Computed values

Calculations on Ba24OsV7O40 (I-4m2) with r2SCAN+U yield a ΔE<sub>f</sub> of -2.9 eV atom⁻¹.